First-principles data

RPBE on r2SCAN geometries run on rhodium silicide (RhSi) [Pnma], Na substituting for Rh, Δμi ≤ 0 and vacancy E_f ≥ 0 as the only bounds on the rich limits, no limits from other compounds (remark: not checked against measurements) finished: solution energy of Na under Rh-rich conditions, relative to bulk Na = 3.60 eV, solution energy of Na under Si-rich conditions, relative to bulk Na = 2.02 eV
LAK on r2SCAN geometries run on amorphous In-Ga mixed oxide with a molar In-to-Ga ratio of 2:1, O atom (bonded to 2 In and 1 Ga; 3.75 Å from the defect) at an O vacancy holding two H (charge 0; as two H on metals; the missing O was bonded to 2 In and 1 Ga; nearest metals Ga at 1.9 Å, In at 2.0 Å, In at 2.1 Å, In at 3.4 Å and In at 3.8 Å) (remark: such values missed their lab check; a learned potential made the glass; the structure isn't a minimum in HSE06; includes a lasting rearrangement of the glass) finished: oxygen-17 quadrupolar coupling C_Q = 3.90 MHz
HSE06 run on luzonite Ga3AlAs4 [P-43m], Na substituting for Al, chemically ordered alloy finished: zero-phonon energy for electron capture at a centre of charge -1 = 0.93 eV, lattice relaxation energy for electron capture by the -1 charge state = 0.33 eV, mean phonon energy of the q → q − 1 electron-capture transition with q = -1 = 19 meV, lower-bound Huang-Rhys factor for capture of an electron by the defect with charge -1 = 17.5, configuration-coordinate crossing-point barrier for electron capture by the -1 charge state = 0.28 eV, free-to-bound emission peak (radiative electron capture, initial q = -1) = 0.60 eV
rev-vdW-DF2 run on AlN(10-10), with one OH on each top Al and one H on each top N, band of the antisymmetric Hf-N stretch of N bonded to two C and Hf (mixed with the rock of CH3 bonded to N; skeletal bend at N bonded to two C and Hf; 2 modes per cell) at the reacting site after the step O-H* + Hf(NMe2)4 → O-Hf(NMe2)3* + HNMe2, 0.9 nm² cell (remark: the product may have lower forms) finished: average interatomic distance in the bonds that stretch = 2.079 Å
DD-r2SCAN + one-dimensional multiphonon theory with HSE06 coupling run on gallium nitride (GaN), Mg–Li complex (Mg_Ga–Li_Ga), net magnetization 1 μB (q = 0), 2 μB (q = -1), metastable geometry for q = -1 (remark: such values missed their lab check badly, and real capture can be far faster) finished: direct multiphonon electron capture cross-section at room temperature, charge state 0 = 4.2e-14 cm²
PBE0-D3(BJ)//ωB97X-D3(BJ) run on the gas-phase dissociation TePh2 → TePh + Ph (remark: not checked against measurements) finished: 0 K bond dissociation energy = 2.63 eV
PBEsol with a finer k-mesh on r2SCAN+rVV10 geometries run on a shorted capacitor of polar (Pca21) HfO2 (111) between Ru(0001) electrodes, 6 cation planes thick, hcp Ru strained to fit the film, abrupt single-domain model, polarization counted from cubic fluorite, with 1/2 O added for each outermost cation at its top interface, at the bottom electrode (remark: the same calculation in r2SCAN+rVV10 missed its lab check; includes any change in the interface's bonding) finished: n-type SBH difference between polarization states (away from minus toward the electrode) = -0.10 eV
r2SCAN+rVV10 run on short-circuited TiN(111)/Hf0.5Zr0.5O2(001)/TiN(111) capacitor with a polar Pca2_1 film and Ti-terminated electrodes, 8 cation planes thick, ordered alloy, rock-salt TiN strained to fit the film, abrupt single-domain model, polarization counted from cubic fluorite, with 1/2 O removed and 1/2 N added for each outermost cation at its top interface, polarized toward the top interface (remark: not checked against measurements; the film became distorted at an interface; the reference film became distorted at an interface) finished: change in electron barrier height at the top interface relative to the stoichiometric interface = 0.15 eV
HSE06 + transition-state theory with a kT/h prefactor run on Si dangling bond with mixed back-bonding (two O, one Si) near SiO2-covered Si(110), 1.4 Å into the amorphous SiO2 from interface 1, total charge 0, reaction: Si• + NH3 → Si-NH2 + H (remark: one path at one site in one model; the bonds that change differ from those named; the released atom ends up bonded, not free; only one step of a longer route, starting from an intermediate; not checked against measurements) finished: log10 kr (s⁻¹, ZPE-corrected, T = 125 °C) = 7.2, log10 kr (s⁻¹, ZPE-corrected, T = 400 °C) = 9.8
RPBE//r2SCAN+rVV10 run on clean RuAl(110), etch step CCl4(g) → CCl3 (on 1 Ru) + Cl (on 1 Ru), where the CCl3 is held only through its Cl, with no bond from its C to the surface (CCl4 breaking its C-Cl bond), 1.00 nm² surface cell (remark: not checked against measurements; its electronic state is in doubt; r2SCAN+rVV10's magnetism here may be an artefact) finished: energy of the lowest-lying product found for the same dissociation relative to the separated reactants (connectivity may differ from that written) = -1.35 eV
PBEsol run on diffusion of the interstitial C along the coincidence interface of Al-terminated θ-CuAl2(001) with N-terminated WC-type TaN(0001), matched at 3:15 surface cells, rotated by 15°, TaN strained by 0.1% and -3.7% (remark: the same calculation in r2SCAN missed its lab check; an idealized interface; metastable, as the host can rebuild around the defect) finished: Em along [010] = 1.34 eV, Em along [-100] = 1.34 eV, minimum migration barrier over directions, relative to the bulk value = 0.62 eV, migration barrier in the easiest direction minus the bulk's, plus the segregation energy = 0.10 eV
LAK on r2SCAN geometries run on amorphous In2O3, In atom (bonded to 5 O; to 6 O without the defect; 2.11 Å from the defect) at an O vacancy with one H 2.8 Å away (charge -1; as H on metal; the missing O was bonded to 4 In; the metals nearest to the vacant site are In at 1.8 Å, In at 2.1 Å, In at 2.1 Å, In at 2.6 Å and In at 3.7 Å) (remark: such values missed their lab check, which had only other elements; a learned potential made the glass; it may ionize in a larger cell; metals trap two of the electrons, and in HSE06 such forms are almost never as stable as charge +1) finished: indium-115 quadrupolar coupling C_Q = 271 MHz
PBEsol run on Ta [Im-3m], Ag on Ta's site at the ⟨100⟩ edge dislocation, Burgers vector ⟨100⟩, line along ⟨011⟩, glide plane (011), one defect per 9.3 Å of line finished: nearest-neighbor distance of Ag at the dislocation core = 2.70 Å, Löwdin atomic charge of Ag at the dislocation core = 0.67 e, core-centre distance of the minimum-energy site = 1.6 Å, percentage excess in Voronoi volume at its preferred site in the pristine core = -3.0 %
LAK with a full core hole on r2SCAN geometries run on amorphous Ga-Zn mixed oxide with a molar Ga-to-Zn ratio of 1:1, O atom (neighbours Ga at 1.89 Å (which has 4 O), Ga at 1.90 Å (4 O), Zn at 2.14 Å (4 O), Zn at 2.28 Å (5 O)), quenched structure 4, no defects, broadening of 1 eV, energy axis shifted so the ZnO peak matches experiment (remark: such values missed their lab check; a learned potential made the glass) finished: oxygen K-edge XAS onset (0.25 Mb cross-section threshold) = 532.68 eV, centre of gravity of the oxygen K-edge X-ray absorption spectrum over 528–548 eV = 538.29 eV, O K-edge XANES peak energy (peak 1 of 2) = 535.2 eV, O K-edge absorption peak energy (2nd of 2 peaks) = 537.4 eV
rev-vdW-DF2 run on solid Sc(C13H28N3)3 (C13H28N3 has SMILES CC(C)N=C([N-]C(C)C)N(C(C)C)C(C)C), molecular solid, P21/c, 4 f.u. per primitive cell, assumed isostructural with the cerium analogue finished: mean Sc–N bond distance = 2.250 Å, shortest intermolecular C···H distance = 2.70 Å, shortest intermolecular H···H distance = 2.15 Å, shortest intermolecular C···C distance = 3.51 Å
r2SCAN molecular dynamics run on clean TiN(100) surface, one impact of a neutral 50 eV Ar atom, incident at 30° from the normal, on a line that passes 0.06 Å from N at the top and 1.98 Å from Ti 0.2 Å below the top, slab at 0 K (remark: one trajectory, not a mean) finished: kinetic energy of the remaining atoms at the end of the simulation (431 fs) = 7.23 eV, potential energy change at the end of the simulation (431 fs) = 12.42 eV, heat carried away to the surrounding material via damping during the entire 431 fs simulation = 24.62 eV